When the Si₀.₅Ge₀.₅(100)-(2×1) surface with one H on each dimer atom, after I has replaced 4.9 H per nm² (simulation cell with a 1.23 nm² cross-section parallel to the surface) is calculated with r²SCAN+rVV10 (remark: from a provisional projection; one random arrangement of the alloy), the mean ICOHP per I–Ge bond, added I with 1 Ge neighbours is -5.04 eV and the average covalent bond order ICOBI between I and Ge for newly added I bonded to 1 Ge is 0.94.